First-principles data

Formula, Space group, Case, Method, Remark, Result
TaVIr6Al4, I4/mmm, -, rMS-RPBEl, -, V/N 13.9 Å³/atom
CuAu-ordered copper indium telluride, -, -, r²SCAN, -, relative total energy (I-42d phase taken as zero) 3.66 meV per atom
MgIn2GeN4, I-42m, -1.5% biaxial strain in the (100) plane, HSE06, -, min. optical phonon freq. at Γ (imag. as negative) 146.9 cm-1
W5TiN6, P3m1, -, PET-OMat-S (machine-learned potential), without LO-TO splitting, highest Γ-point phonon frequency 694 cm-1
In2Ga2SbAs3, Cm, -, HSEsol+SOC, -, directionally averaged hole effective mass (harmonic mean) 0.063 m₀
Hf5Zn, P-62m, -, GGA-PBEsol, without LO-TO splitting, highest Γ-point phonon frequency 150 cm-1
B2SbAs, P-4m2, -, GGA-PBEsol, -, average κL at 300 K 284.1 W/(m K); κph(300 K) perpendicular to the c axis 325.8 W/(m K); c-axis component of the lattice thermal conductivity tensor at 300 K 200.5 W/(m K); isotropic average of the lattice thermal conductivity tensor at 300 K in the absence of isotopic disorder 370.2 W/(m K)
W2Nb2CN3, Amm2, at the lattice parameters of Ta2Nb2CN3, HSE06, -, N(E) within ~0.2 eV of EF 0.207 states/eV per atom